{"compound": "ZrGeO4", "space_group": "I41/amd", "method": "LDA", "electron effective mass [m_0]": 0.59}
{"compound": "Hf6In2N", "space_group": "P-3m1", "method": "PET-OMAD-S (machine-learned potential)", "volume per atom [Å3/atom]": 19.0}
{"compound": "(110) ordered Mg0.8Zn0.2Y surface", "space_group": "P4/mmm", "system": "10.3 Å thin film", "method": "HSE12", "computed VBM–CBM gap [eV]": 0.00}
{"compound": "Pt2Pd4GeSi2", "space_group": "P1", "system": "neutral palladium-on-platinum antisite defect (Pd_{Pt}) (3-fold site), 27-atom simulation cell", "method": "HSE06", "density of states within about 0.4 eV of the Fermi energy [states/eV per atom]": 0.169}